Calculated properties

With RPBE, we obtain for SnMoS4 in P-6m2 (remark: doubtful: it includes the strain energy of another functional's geometry) a heat of formation of -0.27 eV atom⁻¹.
Calculations on LiAg2Sn in Pm-3m with MACE-MPA-0 (machine-learned potential) yield a heat of formation of -0.17 eV atom⁻¹.
Calculations on SrCaPb2O6 in P4/mmm with TPSS (remark: doubtful: it includes the strain energy of another functional's geometry) yield a heat of formation of -1.56 eV atom⁻¹.
Calculations on Fe3Sn in Fm-3m with DFT-PBEsol yield a heat of formation of 0.06 eV atom⁻¹.
With LAK, we obtain for KScHf2O6 in Amm2 a heat of formation of -3.48 eV atom⁻¹.
With DFT (r2SCAN), we obtain for CoFe in Pm-3m (remark: doubtful: it includes the strain energy of another functional's geometry) a heat of formation of -0.21 eV atom⁻¹.
Calculations on Zn2SSe in P3m1 with DFT-PBE (remark: doubtful: it includes the strain energy of another functional's geometry) yield a heat of formation of -0.74 eV atom⁻¹.
With rev-vdW-DF2, we obtain for Sn2Hf4C3Ge3 in P3m1 a heat of formation of 0.25 eV atom⁻¹.
With AM05, we obtain for Sn5STe4 in I4/mmm a heat of formation of -0.31 eV atom⁻¹.
With WC, we obtain for PbCuPF in P4/mmm a heat of formation of -0.54 eV atom⁻¹.
With SevenNet-l3i5 (machine-learned potential), we obtain for h-BN-type MgO a heat of formation of -2.66 eV atom⁻¹. Experiment gives MgO (NaCl type, Fm-3m) a formation enthalpy of -601.7 kJ/mol (298 K).
Calculations on Co8SiGe3 in P-6m2 with SevenNet-0 (machine-learned potential) yield a heat of formation of -0.21 eV atom⁻¹.
Calculations on BaCuSnSe4 in I4mm with revPBE yield a heat of formation of -0.57 eV atom⁻¹.
Calculations on ScCd3Ag4 in Im-3m with PET-MAD-S 1.6 (machine-learned potential) yield a heat of formation of -0.09 eV atom⁻¹.
Calculations on AlWCAs in P3m1 with WC (remark: doubtful: it includes the strain energy of another functional's geometry) yield a heat of formation of 0.34 eV atom⁻¹.
Calculations on BaSrNbPbO6 in Pmmm with DFT-PBEsol yield a heat of formation of -2.45 eV atom⁻¹.
With PET-MAD-S 1.6 (machine-learned potential), we obtain for La2BiF2Cl in P4mm a heat of formation of -2.96 eV atom⁻¹.
With SevenNet-l3i5 (machine-learned potential), we obtain for TaSnS3Te in P3m1 (remark: doubtful: it includes the strain energy of another functional's geometry) a heat of formation of -0.37 eV atom⁻¹.
With DFT (r2SCAN), we obtain for HfZrO4 in P-4m2 (remark: doubtful: it includes the strain energy of another functional's geometry) a heat of formation of -3.82 eV atom⁻¹.
Calculations on Sc2MnFeO6 in R3 with DFT-PBE (remark: not the ground state) yield a heat of formation of -2.46 eV atom⁻¹.
Calculations on Ba3ZrSn2O9 in P-3m1 with DFT-PBEsol yield a heat of formation of -2.69 eV atom⁻¹.
With LAK, we obtain for ZnScAlO4 in Imma (remark: doubtful: it includes the strain energy of another functional's geometry) a heat of formation of -3.06 eV atom⁻¹.
Calculations on Al5In3P2N2Sb4 in Cm with DFT-PBE yield a heat of formation of -0.17 eV atom⁻¹.
Calculations on MnSi2 in I4/mcm with DFT-PBE yield a heat of formation of -0.25 eV atom⁻¹.
Calculations on In2Al2GaN5 in C2 with DFT (LDA) (remark: doubtful: it includes the strain energy of another functional's geometry) yield a heat of formation of -0.86 eV atom⁻¹.
With revPBE, we obtain for LaPdInGa in Cmmm (remark: doubtful: it includes the strain energy of another functional's geometry) a heat of formation of -0.66 eV atom⁻¹.
With PBE+U, we obtain for Ni2CrGa3O8 in P1 a heat of formation of -1.96 eV atom⁻¹.
Calculations on Rb3BrI2 in P-3m1 with MACE-MPA-0 (machine-learned potential) yield a heat of formation of -1.72 eV atom⁻¹.
Calculations on NbRu in Cmmm with DFT-PBEsol yield a heat of formation of -0.06 eV atom⁻¹.
Calculations on Cd3Zn3S5Te in P3m1 with DFT-PBEsol yield a heat of formation of -0.60 eV atom⁻¹.
With DFT-PBEsol, we obtain for YAg3Si2 in P6/mmm a heat of formation of -0.15 eV atom⁻¹.
Calculations on BaCu3Ru4O12 in Im-3 with vdW-DF-C09 (remark: doubtful) yield a heat of formation of -1.32 eV atom⁻¹.